Q: What does non-spin-polarized r²SCAN+rVV10//rev-vdW-DF2 in VASP give for the reaction AlH2(acac)* → AlH(acac)* + H* on Ru(0001) (acac: acetylacetonate) (remark: the same calculation in rev-vdW-DF2 missed its lab check; these minima needn't be the lowest)?
A: The forward barrier height from the neighbouring reactant-side minimum to the transition state is 0.071 eV and the reverse activation energy relative to the adjacent product-side local minimum is 0.028 eV.